Calculated properties

Q: What does rev-vdW-DF2 give for Ru(EtCp)2 adsorbed on Ir(111), with a quarter layer of O in fcc hollows (2×2) (non-dissociative adsorption, θ = 0.98 nm⁻²) (remark: not checked against measurements; partly dissociated, with a bond stretched by over 18%)?
A: The Ead (negative values indicate attraction to the surface) is -1.37 eV.

Task: estimate the RPBE-D3//r²SCAN+rVV10 result for SiMe3Cl adsorbed on amorphous HfO2 with 6.7 OH per nm² (non-dissociative adsorption, θ = 0.84 nm⁻²) (remark: not checked against measurements; one small patch, and a learned potential made the glass).
Answer: Ead (negative values indicate attraction to the surface) -0.82 eV

Task: estimate the ωB97M-V//r²SCAN+rVV10 result for AlMe2Cl adsorbed on a free monolayer of MoSe2 (non-dissociative adsorption, θ = 0.66 nm⁻²) (remark: not checked against measurements; counts from the monomer, though the vapour can be largely dimers).
Answer: Ead (negative values indicate attraction to the surface) -0.66 eV

Task: estimate the optB88-vdW//rev-vdW-DF2 result for N₂H₄ on the (110) surface of molybdenum precovered with 3.6 bromine atoms per nm² (surface cell area 1.12 nm²) (remark: the same calculation in rev-vdW-DF2 missed its lab check on clean surfaces).
Answer: adsorption energy, with more negative values meaning stronger binding -1.75 eV and adsorption energy difference from the bare surface (positive if weaker) -0.04 eV

Task: estimate the HSE06-D3//r²SCAN+rVV10 result for SiH3(NMe2) adsorbed on bare α-MoO3(010) (coverage 0.77 per nm², intact) (remark: not checked against measurements; the gap nearly closes, so it's sensitive to the cell and method; at best metastable, as a reacted form is lower in r2SCAN+rVV10).
Answer: Ead (negative values indicate attraction to the surface) -0.34 eV

Task: estimate the rev-vdW-DF2 result for ZnEt2 adsorbed on bare θ-TaN(0001), ending in Ta (coverage 1.12 per nm², intact) (remark: the same calculation in r2SCAN+rVV10 missed its lab check; the surface is metastable, as it has a lower form; at best metastable, as a reacted form is lower in r2SCAN+rVV10).
Answer: Ead (negative values indicate attraction to the surface) -1.98 eV

Q: What does r²SCAN+rVV10 give for BF₃/fluorinated rutile-TiO₂(110) (F_t 5.2 nm⁻², F_br 5.2 nm⁻²) (non-dissociative adsorption, θ = 0.87 nm⁻²) (remark: not checked against measurements; depends on the slab's thickness; the surface is metastable, as it has a lower form)?
A: The Ead (negative values indicate attraction to the surface) is -0.34 eV.

Q: What does rev-vdW-DF2 give for Ti(CH3)2Cp2 adsorbed on Si-terminated C54-TiSi2(111) precovered with 17.6 Ti per nm² (surface cell area 1.82 nm²) (remark: this method missed its lab check on clean surfaces; the program warned about an electronic state; it may split as it lands)?
A: The adsorption energy, with more negative values meaning stronger binding is -2.85 eV.

Task: estimate the RPBE-D3//r²SCAN+rVV10 result for SiH₂Cl₂ on the 2×1 reconstructed Si(100) surface terminated by one Cl per dimer atom (non-dissociative adsorption, θ = 0.85 nm⁻²) (remark: not checked against measurements).
Answer: Ead (negative values indicate attraction to the surface) -0.23 eV

Task: estimate the HSE06-D3//r²SCAN+rVV10 result for GaEt3 adsorbed on bare α-Al2O3(0001) (coverage 0.73 per nm², intact) (remark: not checked against measurements; at best metastable, as a reacted form is lower in r2SCAN+rVV10).
Answer: Ead (negative values indicate attraction to the surface) -2.37 eV

Q: What does vdW-DF2 give for HfCp2Me2 adsorbed on Ru(0001), with a quarter layer of O in hcp hollows (2×2) (coverage 0.99 per nm², intact) (remark: not checked against measurements; at best metastable, as a reacted form is lower in r2SCAN+rVV10)?
A: The Ead (negative values indicate attraction to the surface) is -0.93 eV.

Task: estimate the RPBE//rev-vdW-DF2 result for CH3I adsorbed on Si-terminated tetragonal MoSi2(112) (remark: the same calculation in rev-vdW-DF2 missed its lab check).
Answer: adsorption energy, with more negative values meaning stronger binding -0.02 eV and formation energy taking CH₄(g), HI(g) and H₂(g) as reference states 0.72 eV